Computed values

Au1 Nb1 Pt1 (Cmcm, No. 63) by r²SCAN => average interband contribution to Im(ε) in the 800–2500 nm range 31
Al2 Ba1 Cu2 (I4/mmm, No. 139) by r²SCAN => absorption cross section per particle volume (C_abs/V) for a small sphere immersed in water, 400 to 700 nm 19 μm²/μm³, absorption cross section per particle volume (C_abs/V) for a small sphere immersed in water, 700 to 1350 nm 5.1 μm²/μm³